Calculated properties

With r2SCAN, with a core hole, we obtain for InGeF6 in R-3, rhombohedral (element: Ge) a mean Ge 3d5/2 BE (with core hole) of 31.58 eV and a span of 3d5/2 XPS binding energies over all germanium sites of 1.52 eV.